DFT results

r²SCAN+D3(BJ)-ATM predicts that K2MgGeS4 (I-42m) has a formation energy of -1.31 eV per atom. HSE06 gives GaInNAs (Pmn21) a formation energy of -0.17 eV per atom. OFR2 gives Mg2Sc3AlO8 (R-3m) a formation energy of -3.26 eV per atom. HSE06+D3(BJ) predicts that ZrMo2O8 (P-3m1) has a formation energy of -2.37 eV per atom. r2SCAN gives CaRuCoAs2 (I-4m2) a formation energy of -0.64 eV per atom. r²SCAN+rVV10 predicts that HfTiO (P3m1) has a formation energy of -1.93 eV per atom. BLYP predicts that MoCo5 (Cmmm) (remark: doubtful: it includes the strain energy of another functional's geometry) has a formation energy of 0.11 eV per atom. PBEsol gives NbTiCN (R3m) a formation energy of -1.21 eV per atom. LDA predicts that Pb4Hg2Se3Te3 (Cm) has a formation energy of -0.28 eV per atom. r2SCAN predicts that Ga4Al3P7 (R3m) has a formation energy of -0.62 eV per atom. optB88-vdW predicts that AgCu2Al (Pmm2) has a formation energy of -0.06 eV per atom. r²SCAN+SOC predicts that Ga2Al3 (R-3m) has a formation energy of 0.07 eV per atom. optB88-vdW gives GaAlBi2 (I-42d) a formation energy of -0.02 eV per atom. r2SCAN predicts that LiCd2InSe2S2 (Fmm2) has a formation energy of -0.94 eV per atom. LDA gives ZnHg5Se4Te2 (P3m1) a formation energy of -0.19 eV per atom. LDA gives SbInSe3 (R3c) (remark: doubtful: it includes the strain energy of another functional's geometry) a formation energy of -0.31 eV per atom. LDA gives TlPbI3 (I4/mcm) (remark: doubtful: it includes the strain energy of another functional's geometry) a formation energy of -0.76 eV per atom. revTPSS predicts that LaPt2As2 (I4/mmm) (remark: doubtful: it includes the strain energy of another functional's geometry) has a formation energy of -0.87 eV per atom. rSCAN gives Mg3HgSe2Te2 (R3m) (remark: doubtful: it includes the strain energy of another functional's geometry) a formation energy of -1.01 eV per atom. WC gives SrGaAlTe4 (P4/nbm) a formation energy of -0.78 eV per atom. PET-MAD-S 1.6 (machine-learned potential) predicts that NaPbSeI (R3m) has a formation energy of -1.11 eV per atom. PBEsol gives Li2B (R-3m) a formation energy of -0.10 eV per atom. r²SCAN+D4 predicts that Cs2KOI (P4/mmm) has a formation energy of -1.47 eV per atom. r2SCAN gives Ba4Hf3PbO12 (P4/mmm) a formation energy of -3.21 eV per atom.